Simulation summary

The Ga_In–V_In center in bixbyite indium(III) oxide (on the In site with 6 O neighbours at a mean 2.19 Å and the In site with 6 O neighbours at a mean 2.19 Å, net spin 3 μB at charge +2 and 2 μB at charge +1) was studied in r2SCAN (remark: the same atoms are lower as another defect; such values missed their lab check), where its effective phonon energy (charge +2, along the +2/+1 configuration coordinate) equals 22 meV, its relaxation energy (charge +1, from the geometry of charge +2) equals 0.24 eV, its Huang Rhys factor (charge +1, from the geometry of charge +2) equals 4.1, its effective phonon energy (charge +1, along the +2/+1 configuration coordinate) equals 23 meV and its emission width at 0 K (electron capture at charge +2) equals 0.30 eV.